Compound, System, Functional, Remark, Result
Fe on Si's site near the interface of pseudomorphic Si0.75Ge0.25 on Si(001), "2.1-Å depth into Si0.75Ge0.25 relative to interface 1, bonded to 4 Si atoms", HSE06, one site in one model, vertical level above valence band of Si0.75Ge0.25 (charge -2 to -1) 0.84 eV; relaxation energy after the vertical transition (charge -2 to -1) 0.04 eV; mass-weighted displacement ΔQ between the charge states (-1/-2) 0.6 amu^½ Å
amorphous InGaZnO4 with 6.9 OH/nm², "band of the O-H stretch of OH bonded to Ga (one mode per cell) at the reacting site before the step O-SiH2(NEt2)* + H2O → O-SiH2(OH)* + HNEt2 (earlier: SiH2(NEt2)2 binds at O-H and loses NEt2 as HNEt2), in-plane cell area of 1.2 nm²", r2SCAN+rVV10, "one small patch, and a learned potential made the glass", mean length of the stretching bonds 0.963 Å; Cartesian force constant between the bond's two atoms (along the bond) 49.8 eV/Å²
Si vacancy with added H near the interface of HfO2/SiO2 on Si(001), "interface 1 (SiO2 on the upper Si(001) face), 3.0 Å into the Si", HSE06, one site in one model; not checked against measurements, binding energy (positive if bound) relative to interstitial H 6.5 Å into the Si (Fermi level at the CBM of Si) 1.97 eV
oxygen interstitial near the heterointerface of an amorphous HfO2 film on amorphous In2O3, "a-HfO2 side, 0.3 Å from interface 2, nearest neighbors 1 Hf and 2 O (q = +2), 3 Hf (q = -2)", TASK, one site in one model; shallow levels aren't counted; includes a wider rearrangement of the stack; its depth differs with its charge, stable charge with the Fermi level at the VBM of amorphous In2O3 0.00 e; stable charge with the Fermi level at the CBM of amorphous In2O3 -2 e
a free-standing (001) film of 6 cation layers cut from tetragonal (P42/nmc) Hf0.5Zr0.5O2, "indexed on a 3.6 × 3.6 × 5.2 Å cell, Hf and Zr in alternate planes, with 2 NH3 taken up on each face per 26 Å² cell", one-shot HSE06 on r2SCAN+rVV10 orbitals and geometries, not checked against measurements; the bare film is only metastable; it may have no barrier to the lower form; only metastable, "energy change from the bare film (per NH3 taken up, negative if favorable) -0.523 eV"
clean Ru(0001), "ordered monolayer of the sulfonic acid C6H6O3S (R-SO3H → RSO3* + ½ H2, R = phenyl), grafting density 3.97 molecules/nm², 2 per simulation cell", BEEF-vdW on rev-vdW-DF2 geometries, this kind of calculation missed its lab check; such changes were mostly too negative, change in work function on coating -2.68 eV
the reaction RuCl2(CO)3* → RuCl2(CO)2* + CO* on Ru/Si-terminated CsCl-type RuSi(110) precovered with 14.4 Si per nm², 0.97 nm² cell, harmonic transition-state theory on rev-vdW-DF2, "this method missed its lab check on clean surfaces' barriers; the surface itself rearranges; the barrier may be too high, as the path starts above the reactants' lowest state; only an estimate, as no saddle converged; may be too fast, as any rise to the separated fragments isn't counted", log10 of the forward rate constant in s⁻¹ (200 °C) 2.6; log10 of the forward rate constant in s⁻¹ (300 °C) 4.2; log10 of the forward rate constant in s⁻¹ (400 °C) 5.4
3C-silicon carbide, "Zn_Si center, 3C polytype, charge +1, spin 3/2, about Td symmetry, nucleus: C with 4 Si at 1.88 to 1.89 Å, 6.02 Å from the atom with the most spin, mean of 12 alike", r2SCAN on HSE06 geometries, -, net spin on the atom (in its Voronoi cell) 0.013 electrons